Calculated properties

With r2SCAN+rVV10, we obtain for BaHg6In14Se14 (P-6) a theoretical band-gap energy of 0.00 eV.

Calculations on Co3CuGe4 (Pm) with DFT (r2SCAN) (remark: the magnetic order is undecided) yield a maximum local magnetic moment of 0.49 μ_B, a magnetization of 0.00 T, a Fermi-level spin polarization magnitude of 0.00 % and an energy change from FM to the most stable non-FM ordering of -2 meV per magnetic atom.

Calculations on interstitial Cu in rhombohedral MgHfSe₃ (R3̄) with r2SCAN+rVV10 yield a partial atomic volume of a single added Cu atom of 3.7 Å³ and a change in total magnetic moment of the cell on adding one Cu atom of 0.00 μ_B.

With DFT (r2SCAN), we obtain for monoclinic Sn₂GeO₆ (P2₁/c) a rigidity modulus of 110 GPa and an E of 280 GPa.

With DFT (r2SCAN), we obtain for triclinic MnZn₅In₁₁AlSn₆Sb₂₄ (P1) a magnetic moment of 0.00 μB/atom.

With DFT (r2SCAN), we obtain for the (1 0 0) surface of monoclinic PdPtSb₂Se₂ (P2₁) (slab: large) a H adsorption energy (r2SCAN) of -0.08 eV, a *OOH adsorption energy ΔE from r2SCAN of 4.15 eV and an atomic hydrogen adsorption energy minus OOH adsorption energy from the r²SCAN meta-GGA of -4.23 eV.

With DFT (r2SCAN), we obtain for triclinic Li₁₂Al₁₃O₂₆ (P1̄) a rigidity modulus of 101 GPa and an E of 247 GPa.

Calculations on trigonal Hf₇Rh₂B₁₁ (P3̄m1) with DFT (r2SCAN) yield a ΔEf of -0.96 eV per atom.

Calculations on hexagonal Ni₁₄In₇WTe₁₄ (P6₃/m) with r2SCAN+rVV10 yield a ΔEf of -0.20 eV per atom.

Calculations on tetragonal Ni₂Sb (P4/nmm) with DFT (r2SCAN) yield a bulk modulus B0 of 147 GPa.

With DFT (r2SCAN), we obtain for the (011̄2) surface of rhombohedral Ni₄Ga₂Ge₅ (R3̄m) (spin-paired calculation) a surface formation energy of 0.94 J m⁻².

Calculations on monoclinic NbV₂O₆ (Pc) with r2SCAN+U yield an energy change from FM to the most stable non-FM ordering of 5 meV per magnetic atom.

Calculations on Cs7Sc15S18 (R-3) with r2SCAN+rVV10 yield a ΔEf of -1.86 eV per atom.

With DFT (r2SCAN), we obtain for the (0 5 1) surface of orthorhombic Sc₂Zr₃In₁₀Pb₅ (F222) a surface formation energy of 0.64 J m⁻².

With DFT (r2SCAN), we obtain for orthorhombic AlSbO₄ (Cmmm) a bulk modulus B0 of 226 GPa.

Calculations on monoclinic AgCuMgSiTe₄ (Pc) (carriers: holes) with HSE06 with spin-orbit coupling where it matters, averaged at 300 K, over all directions yield an avg. mh* at the HSE06 level of 0.53 m0.